{"formula": "Ga7AlAs8", "sg": "F-43m", "case": "K on Ga's site, an ordered alloy, on the 24g site with 4 As neighbours at a mean 2.46 Å", "xc": "r2SCAN", "d_min(K–As), q = -1 [Å]": 2.84, "off-centre displacement of the K atom at charge -1 [Å]": 1.03, "d_min(K–As), q = -2 [Å]": 2.87, "off-centre displacement of the K atom at charge -2 [Å]": 0.91}